Formula; Space group; Case; Theory; Direction-averaged surface stress (tensile positive) [N/m]
AlPtIrTi(112); I-4m2, No. 119; top layer AlPtIrTi, then AlPtIrTi; r2SCAN meta-GGA; 2.8